Simulation summary

hexagonal La₁₀Ga₃Sb₃ (space group P6̄2m)
functional: r²SCAN
density of states at the Fermi energy: 0.85 per eV per atom

K2UCl6 (space group P-1)
functional: r²SCAN+U
saturation magnetic polarisation J_s: 0.080 T